Calculated properties

Formula	Space group	Case	Theory	DOS near EF (about ±0.4 eV) [states/eV per atom]
Ga₄SiSr₂Zn₃	P4̄m2, #115	neutral Ga vacancy defect (Vac(Ga)) (site 1 of 3), cell size N_atoms = 30	DFT (LDA)	0.336
Ba₄La₃Te₈Y	R3̄m, #166	-	mBEEF	0.634